Calculated properties

MoPt2-type WPt₂ ((111) surface orientation, [11̄0] transport direction, no grain boundaries, purely diffuse surface scattering) was studied in r2SCAN + a Boltzmann size-effect model (remark: not checked against measurements; its bulk resistivity comes from a calculation that missed its lab check), where its thin-film resistivity at 295 K (5 nm thick) equals 27.7 μΩ cm, its thin-film resistivity at 295 K (10 nm thick) equals 22.3 μΩ cm and its thin-film resistivity at 295 K (20 nm thick) equals 19.5 μΩ cm.